Compound  System  Functional  Remark  Quadrupole coupling C_Q of ¹⁷O [MHz]
low-density amorphous InGaZnO4 (5.24 g/cm³)  O atom (bonded to 1 In, 1 Ga and 1 Zn; 2.53 Å from the defect) at an O vacancy (charge 0; the missing O was bonded to 2 Ga and 1 Zn; nearest metals Zn at 1.4 Å, Ga at 1.7 Å, Ga at 2.8 Å, Ga at 3.6 Å and In at 3.7 Å)  HSE06 on r²SCAN geometries  such values missed their lab check; a learned potential made the glass  6.90